Relaxed structures from a DFT study of Au on Ga's site at the Ga core of the 30° Shockley partial in GaAs (F-43m)

They can include metastable forms and reference structures, such as a clean host or a free molecule. Learned potentials proposed many of the starting structures, and made any amorphous part.

The defect in the perfect supercell (As288AuGa287), relaxed in r2SCAN:
576
Lattice="20.8284 -19.6372 0 20.8284 19.6372 0 0 0 16.0337" pbc="T T T"
As 20.83 -17.18 0.002
Ga 23.143 -16.367 0.002
As 16.2 -13.903 0.002
As 23.139 -13.912 0.002
Ga 18.515 -13.087 0.002
Ga 25.452 -13.099 0.003
As 11.57 -10.636 0.001
As 18.514 -10.633 0.002
As 25.447 -10.645 0.004
Ga 13.884 -9.818 0.001
Ga 20.828 -9.817 0.002
Ga 27.761 -9.832 0.004
As 13.886 -7.363 0.001
As 20.832 -7.362 0.001
As 27.784 -7.378 0
Ga 9.255 -6.548 0.001
Ga 16.2 -6.545 0.001
Ga 23.148 -6.546 0
As 9.258 -4.094 0.001
As 16.203 -4.09 0.001
As 23.152 -4.092 0
As 37.037 -4.07 0.003
Ga 4.627 -3.278 0.001
Ga 11.572 -3.275 0.001
Ga 18.517 -3.271 0
As 4.628 -0.824 0.001
As 11.572 -0.821 0.001
As 18.516 -0.817 0
As 25.465 -0.824 -0.001
As 32.416 -0.826 0
As 39.35 -0.809 0.003
Ga 0.005 0.002 0.003
Ga 6.942 -0.007 0.002
Ga 13.886 -0.001 0
Ga 20.831 0.001 0
Ga 34.723 0.013 0.004
As 6.94 2.446 0.001
As 27.775 2.447 0
As 13.884 2.454 0
As 20.828 2.456 0
As 34.717 2.466 0.004
Ga 9.254 3.263 0.003
Ga 23.143 3.272 0
Ga 30.088 3.268 0
Ga 37.033 3.281 0.003
As 9.25 5.714 0.002
As 23.139 5.727 0
As 30.086 5.724 0
Ga 11.564 6.534 0.006
Ga 25.454 6.543 0
Ga 32.398 6.546 0.001
Ga 18.504 6.555 -0.001
As 11.551 8.984 0.002
As 25.452 8.998 0
Ga 20.813 9.822 -0.001
Ga 27.767 9.816 0
Ga 13.842 9.866 0.004
As 27.768 12.27 0
Ga 16.141 13.113 0.007
As 23.14 15.543 0
Ga 18.521 16.372 0.006
As 13.824 12.318 0.093
Ga 19.672 -16.363 2.006
As 19.67 -13.908 2.006
As 26.611 -13.916 2.006
Ga 15.042 -13.088 2.006
Ga 21.984 -13.092 2.006
As 15.042 -10.634 2.006
As 21.981 -10.637 2.007
As 28.922 -10.645 2.007
Ga 10.411 -9.82 2.005
Ga 17.356 -9.816 2.006
Ga 24.295 -9.822 2.007
As 10.413 -7.365 2.005
As 17.358 -7.362 2.005
As 24.303 -7.367 2.003
As 31.244 -7.372 2.021
Ga 26.621 -6.553 2.002
Ga 12.728 -6.546 2.005
Ga 19.673 -6.544 2.005
As 5.785 -4.095 2.005
As 12.73 -4.092 2.005
As 19.676 -4.089 2.004
As 26.633 -4.098 1.999
As 33.564 -4.091 2.022
Ga 8.1 -3.277 2.005
Ga 15.045 -3.273 2.005
Ga 21.992 -3.273 2.003
Ga 28.958 -3.294 1.986
Ga 35.875 -3.267 2.009
As 1.16 -0.819 2.007
As 8.1 -0.824 2.006
As 15.044 -0.819 2.004
As 21.99 -0.818 2.004
As 28.941 -0.834 1.999
As 35.875 -0.811 2.008
Ga 3.474 -0.003 2.006
Ga 10.415 -0.006 2.006
Ga 17.358 0.003 2.003
Ga 24.306 -0.003 2.002
Ga 31.251 -0.005 2.002
Ga 38.189 0.005 2.006
As 10.414 2.448 2.006
As 3.472 2.451 2.006
As 17.355 2.459 2.001
As 24.301 2.452 2.004
As 31.247 2.452 2.003
As 38.187 2.459 2.006
Ga 5.785 3.268 2.006
Ga 12.727 3.267 2.006
Ga 19.67 3.276 2.003
Ga 26.616 3.268 2.003
Ga 33.558 3.278 2.007
As 12.725 5.72 2.007
As 19.665 5.731 2.001
As 26.613 5.723 2.004
As 33.556 5.732 2.006
Ga 8.096 6.538 2.006
Ga 21.981 6.546 2.003
Ga 28.926 6.543 2.004
Ga 15.034 6.552 2.002
As 15.026 9.01 2
As 21.977 9.001 2.001
As 28.925 8.998 2.004
Ga 10.408 9.812 2.009
Ga 17.34 9.828 2.001
Ga 24.293 9.816 2.004
As 17.343 12.283 2.001
As 24.293 12.271 2.001
Ga 19.662 13.095 2.002
Ga 26.609 13.088 2.003
As 19.676 15.549 2.008
Ga 21.989 16.364 2.006
Ga 33.556 -6.546 2.087
As 20.829 -17.183 4.01
Ga 23.143 -16.366 4.01
As 16.199 -13.907 4.01
As 23.14 -13.912 4.01
Ga 18.513 -13.09 4.01
Ga 25.455 -13.095 4.01
As 11.569 -10.635 4.01
As 18.512 -10.635 4.01
As 25.453 -10.641 4.01
Ga 13.884 -9.817 4.01
Ga 20.826 -9.818 4.01
Ga 27.767 -9.824 4.01
As 13.886 -7.363 4.009
As 20.83 -7.363 4.009
As 27.766 -7.369 4.011
Ga 30.078 -6.552 4.013
Ga 9.254 -6.549 4.009
Ga 16.201 -6.544 4.009
Ga 23.145 -6.546 4.008
As 9.258 -4.095 4.009
As 16.204 -4.09 4.009
As 23.152 -4.092 4.007
As 30.092 -4.096 4.01
As 37.032 -4.087 4.012
Ga 4.63 -3.276 4.01
Ga 11.572 -3.276 4.009
Ga 18.519 -3.271 4.009
Ga 25.47 -3.278 4.003
Ga 32.402 -3.265 4.013
As 4.63 -0.822 4.01
As 11.573 -0.822 4.01
As 18.517 -0.815 4.008
As 25.464 -0.823 4.007
As 32.402 -0.812 4.012
As 39.345 -0.816 4.01
Ga 0.002 0 4.01
Ga 6.944 -0.004 4.01
Ga 13.887 -0.004 4.009
Ga 20.832 0.001 4.009
Ga 27.78 -0.011 4.004
Ga 34.717 0.005 4.01
As 27.774 2.447 4.007
As 6.943 2.45 4.01
As 13.886 2.45 4.01
As 20.828 2.456 4.008
As 34.715 2.459 4.01
Ga 9.257 3.268 4.01
Ga 16.199 3.273 4.006
Ga 23.144 3.271 4.009
Ga 30.086 3.27 4.008
Ga 37.029 3.276 4.01
As 9.255 5.722 4.01
As 16.196 5.729 4.005
As 23.139 5.726 4.008
As 30.085 5.726 4.008
Ga 11.569 6.54 4.011
Ga 18.509 6.549 4.007
Ga 25.454 6.542 4.009
Ga 32.398 6.548 4.01
As 11.568 8.994 4.012
As 18.505 9.004 4.005
As 25.452 8.997 4.008
Ga 13.881 9.814 4.015
Ga 20.821 9.819 4.007
Ga 27.767 9.815 4.009
As 20.825 12.273 4.006
As 27.768 12.269 4.008
Ga 16.202 13.095 4.015
Ga 23.14 13.09 4.007
As 23.145 15.544 4.01
Ga 18.517 16.366 4.011
As 13.895 12.265 4.054
Ga 19.671 -16.364 6.014
As 19.67 -13.909 6.014
As 26.612 -13.913 6.013
Ga 15.041 -13.089 6.014
Ga 21.984 -13.092 6.014
As 15.041 -10.634 6.014
As 21.982 -10.638 6.014
As 28.925 -10.641 6.013
Ga 17.355 -9.816 6.014
Ga 24.297 -9.821 6.014
As 10.412 -7.365 6.013
As 17.359 -7.362 6.014
As 24.297 -7.367 6.014
As 31.238 -7.368 6.013
Ga 12.727 -6.547 6.014
Ga 19.674 -6.543 6.014
Ga 26.609 -6.549 6.013
Ga 33.548 -6.541 6.013
As 5.787 -4.095 6.013
As 12.73 -4.093 6.013
As 19.678 -4.088 6.013
As 26.619 -4.094 6.014
As 33.557 -4.087 6.014
Ga 8.101 -3.277 6.013
Ga 15.045 -3.274 6.013
Ga 21.995 -3.273 6.014
Ga 28.934 -3.277 6.014
Ga 35.872 -3.271 6.013
As 1.159 -0.819 6.013
As 8.101 -0.823 6.013
As 15.045 -0.82 6.013
As 21.991 -0.818 6.013
As 28.933 -0.822 6.014
As 35.873 -0.815 6.014
Ga 3.473 -0.002 6.013
Ga 10.415 -0.004 6.013
Ga 17.359 0.001 6.013
Ga 24.307 -0.005 6.014
Ga 31.243 0.005 6.014
Ga 38.187 0.002 6.013
As 10.414 2.449 6.013
As 3.472 2.452 6.013
As 17.356 2.457 6.013
As 24.302 2.451 6.014
As 31.243 2.458 6.014
As 38.186 2.457 6.014
Ga 5.786 3.27 6.013
Ga 12.728 3.268 6.013
Ga 19.671 3.275 6.013
Ga 26.617 3.264 6.014
Ga 33.557 3.277 6.014
As 12.727 5.721 6.013
As 19.666 5.731 6.013
As 26.613 5.721 6.014
As 33.556 5.731 6.014
Ga 8.098 6.542 6.013
Ga 15.041 6.539 6.013
Ga 21.982 6.545 6.013
Ga 28.926 6.542 6.014
As 15.043 8.99 6.013
As 21.978 9 6.013
As 28.925 8.997 6.014
Ga 10.411 9.815 6.013
Ga 17.353 9.819 6.013
Ga 24.294 9.816 6.013
Ga 31.239 9.818 6.014
As 17.365 12.274 6.013
As 24.296 12.27 6.013
Ga 19.675 13.093 6.013
Ga 26.611 13.088 6.014
As 19.675 15.547 6.013
Ga 21.988 16.364 6.013
As 20.829 -17.183 8.017
Ga 23.143 -16.366 8.017
As 16.199 -13.907 8.017
As 23.14 -13.912 8.017
Ga 18.513 -13.09 8.017
Ga 25.455 -13.095 8.017
As 11.569 -10.635 8.018
As 18.512 -10.635 8.018
As 25.453 -10.641 8.017
Ga 13.884 -9.817 8.018
Ga 20.826 -9.818 8.017
Ga 27.767 -9.824 8.017
As 13.886 -7.363 8.018
As 20.83 -7.363 8.019
As 27.765 -7.369 8.016
Ga 30.078 -6.552 8.014
Ga 9.254 -6.549 8.018
Ga 16.201 -6.544 8.018
Ga 23.145 -6.546 8.02
As 9.258 -4.095 8.018
As 16.204 -4.09 8.018
As 23.152 -4.092 8.02
As 30.092 -4.096 8.018
As 37.031 -4.087 8.015
Ga 4.63 -3.276 8.017
Ga 11.572 -3.276 8.017
Ga 18.519 -3.271 8.018
Ga 25.47 -3.278 8.024
Ga 32.402 -3.265 8.014
As 4.63 -0.822 8.017
As 11.573 -0.822 8.017
As 18.517 -0.816 8.019
As 25.464 -0.823 8.021
As 32.402 -0.812 8.016
As 39.345 -0.816 8.017
Ga 0.002 0 8.017
Ga 6.944 -0.004 8.017
Ga 13.887 -0.004 8.017
Ga 20.832 0.001 8.018
Ga 27.78 -0.011 8.024
Ga 34.716 0.005 8.017
As 27.774 2.447 8.021
As 6.943 2.45 8.017
As 13.886 2.45 8.017
As 20.828 2.456 8.018
As 34.715 2.459 8.017
Ga 9.257 3.268 8.017
Ga 16.199 3.273 8.02
Ga 23.144 3.271 8.018
Ga 30.086 3.27 8.02
Ga 37.029 3.276 8.017
As 9.255 5.722 8.017
As 16.196 5.728 8.021
As 23.139 5.726 8.018
As 30.084 5.725 8.019
Ga 11.569 6.54 8.016
Ga 18.509 6.548 8.02
Ga 25.455 6.541 8.018
Ga 32.398 6.548 8.017
As 11.567 8.994 8.015
As 18.505 9.004 8.021
As 25.452 8.997 8.018
Ga 13.881 9.814 8.011
Ga 20.821 9.819 8.02
Ga 27.767 9.815 8.018
As 13.895 12.265 7.973
As 20.825 12.273 8.02
As 27.768 12.269 8.018
Ga 16.202 13.095 8.011
Ga 23.14 13.089 8.02
As 23.145 15.544 8.017
Ga 18.516 16.366 8.016
Ga 33.556 -6.547 9.94
Ga 19.672 -16.363 10.021
As 19.67 -13.908 10.021
As 26.611 -13.916 10.021
Ga 15.042 -13.088 10.021
Ga 21.984 -13.092 10.021
As 15.042 -10.634 10.022
As 21.981 -10.638 10.021
As 28.922 -10.645 10.019
Ga 10.411 -9.82 10.022
Ga 17.356 -9.816 10.022
Ga 24.295 -9.822 10.02
As 10.413 -7.365 10.022
As 17.358 -7.362 10.022
As 24.303 -7.367 10.024
As 31.244 -7.372 10.005
Ga 26.621 -6.553 10.026
Ga 12.728 -6.546 10.022
Ga 19.673 -6.544 10.023
As 5.785 -4.095 10.022
As 12.73 -4.092 10.022
As 19.676 -4.089 10.023
As 26.633 -4.098 10.029
As 33.564 -4.091 10.005
Ga 8.1 -3.277 10.022
Ga 15.045 -3.273 10.022
Ga 21.992 -3.273 10.024
Ga 28.958 -3.294 10.041
Ga 35.875 -3.267 10.018
As 1.16 -0.819 10.02
As 8.1 -0.824 10.021
As 15.045 -0.819 10.022
As 21.99 -0.818 10.023
As 28.941 -0.834 10.029
As 35.875 -0.811 10.019
Ga 3.474 -0.003 10.021
Ga 10.415 -0.006 10.021
Ga 17.358 0.002 10.024
Ga 24.306 -0.004 10.025
Ga 31.251 -0.006 10.026
Ga 38.189 0.005 10.021
As 10.414 2.448 10.02
As 3.472 2.451 10.021
As 17.355 2.458 10.025
As 24.301 2.452 10.023
As 31.247 2.452 10.025
As 38.187 2.459 10.021
Ga 5.785 3.268 10.021
Ga 12.727 3.267 10.02
Ga 19.67 3.276 10.023
Ga 26.617 3.268 10.024
Ga 33.558 3.278 10.02
As 12.725 5.72 10.019
As 19.665 5.731 10.025
As 26.613 5.723 10.023
As 33.556 5.732 10.021
Ga 8.096 6.539 10.021
Ga 21.981 6.546 10.023
Ga 28.927 6.543 10.023
Ga 15.034 6.551 10.024
As 15.026 9.009 10.025
As 21.977 9.001 10.025
As 28.926 8.998 10.023
Ga 10.408 9.811 10.018
Ga 17.34 9.828 10.025
Ga 24.293 9.816 10.023
As 17.343 12.282 10.024
As 24.293 12.27 10.025
Ga 19.661 13.094 10.024
Ga 26.609 13.088 10.024
As 19.676 15.549 10.019
Ga 21.989 16.364 10.02
As 13.824 12.316 11.934
As 20.83 -17.18 12.025
Ga 23.143 -16.367 12.025
As 16.2 -13.903 12.025
As 23.139 -13.912 12.025
Ga 18.515 -13.087 12.025
Ga 25.452 -13.099 12.024
As 11.57 -10.636 12.027
As 18.514 -10.633 12.026
As 25.447 -10.645 12.023
Ga 13.884 -9.818 12.026
Ga 20.828 -9.817 12.026
Ga 27.761 -9.832 12.023
As 13.886 -7.363 12.026
As 20.832 -7.362 12.027
As 27.784 -7.377 12.028
Ga 30.126 -6.59 12.043
Ga 9.255 -6.548 12.027
Ga 16.2 -6.545 12.027
Ga 23.148 -6.547 12.028
As 9.258 -4.094 12.026
As 16.203 -4.09 12.026
As 23.152 -4.092 12.027
As 30.131 -4.125 12.042
As 37.037 -4.071 12.023
Ga 4.627 -3.278 12.026
Ga 11.572 -3.275 12.026
Ga 18.517 -3.272 12.027
Ga 25.471 -3.279 12.03
Ga 32.453 -3.299 12.043
As 4.628 -0.824 12.026
As 11.572 -0.821 12.026
As 18.516 -0.817 12.027
As 25.465 -0.824 12.028
As 32.417 -0.827 12.029
As 39.35 -0.81 12.024
Ga 0.005 0.002 12.024
Ga 6.942 -0.007 12.025
Ga 13.886 -0.001 12.026
Ga 20.831 0.001 12.027
Ga 27.782 -0.01 12.03
Ga 34.723 0.013 12.023
As 6.94 2.446 12.025
As 27.775 2.447 12.028
As 13.884 2.454 12.026
As 20.828 2.456 12.027
As 34.717 2.466 12.023
Ga 9.255 3.263 12.024
Ga 16.195 3.282 12.029
Ga 23.143 3.272 12.027
Ga 30.088 3.268 12.028
Ga 37.033 3.281 12.025
As 9.25 5.714 12.024
As 16.189 5.74 12.032
As 23.139 5.727 12.027
As 30.086 5.724 12.027
Ga 11.564 6.534 12.021
Ga 25.454 6.543 12.027
Ga 32.399 6.546 12.026
Ga 18.504 6.555 12.028
As 11.552 8.984 12.024
As 18.497 9.01 12.031
As 25.452 8.998 12.027
Ga 20.814 9.821 12.028
Ga 27.767 9.816 12.027
Ga 13.842 9.865 12.02
As 20.811 12.276 12.032
As 27.768 12.27 12.027
Ga 16.14 13.112 12.018
Ga 23.13 13.089 12.029
As 23.14 15.543 12.026
Ga 18.521 16.372 12.02
Ga 19.685 -16.348 14.03
As 19.676 -13.897 14.031
As 26.591 -13.938 14.03
Ga 15.043 -13.089 14.031
Ga 21.989 -13.086 14.03
As 28.872 -10.699 14.03
As 15.042 -10.634 14.031
As 21.986 -10.633 14.031
Ga 10.412 -9.82 14.031
Ga 17.357 -9.817 14.031
Ga 24.301 -9.82 14.031
As 31.235 -7.5 14.03
As 10.413 -7.365 14.03
As 17.358 -7.362 14.031
As 24.309 -7.366 14.031
Ga 26.63 -6.554 14.031
Ga 12.728 -6.546 14.031
Ga 19.674 -6.544 14.031
Au 33.533 -6.523 14.03
As 5.785 -4.095 14.03
As 12.73 -4.092 14.03
As 19.676 -4.09 14.03
As 26.634 -4.099 14.031
As 33.684 -4.035 14.032
Ga 8.1 -3.277 14.03
Ga 15.044 -3.273 14.03
Ga 21.992 -3.274 14.03
Ga 28.959 -3.294 14.031
Ga 35.936 -3.183 14.03
As 1.154 -0.823 14.03
As 8.1 -0.823 14.03
As 15.044 -0.818 14.03
As 21.99 -0.819 14.03
As 28.942 -0.834 14.031
As 35.909 -0.747 14.03
Ga 3.468 -0.01 14.03
Ga 10.414 -0.004 14.03
Ga 17.357 0.003 14.03
Ga 24.306 -0.004 14.03
Ga 31.256 -0.011 14.031
Ga 38.218 0.038 14.03
As 3.463 2.442 14.03
As 31.248 2.448 14.031
As 10.413 2.45 14.03
As 17.355 2.459 14.03
As 24.302 2.452 14.03
As 38.201 2.484 14.03
Ga 5.775 3.251 14.03
Ga 12.726 3.272 14.03
Ga 19.669 3.277 14.03
Ga 26.617 3.268 14.031
Ga 33.559 3.275 14.031
As 12.72 5.727 14.03
As 19.664 5.732 14.03
As 26.613 5.723 14.031
As 33.557 5.73 14.031
Ga 8.073 6.5 14.03
Ga 21.98 6.547 14.03
Ga 28.927 6.543 14.031
Ga 15.023 6.577 14.03
As 15.005 9.041 14.029
As 21.976 9.002 14.03
As 28.926 8.998 14.03
Ga 10.346 9.729 14.03
Ga 17.325 9.838 14.03
Ga 24.292 9.816 14.03
As 17.304 12.292 14.029
As 24.293 12.271 14.03
Ga 19.632 13.095 14.03
Ga 26.609 13.088 14.03
As 19.666 15.549 14.03
Ga 21.981 16.36 14.03
Ga 30.125 -6.59 16.017
As 30.131 -4.125 16.019
Ga 25.471 -3.279 16.031
Ga 32.452 -3.297 16.019
Ga 27.782 -0.01 16.031
Ga 16.195 3.282 16.031
As 16.189 5.74 16.028
As 18.496 9.01 16.029
As 20.811 12.276 16.028
Ga 23.13 13.089 16.031
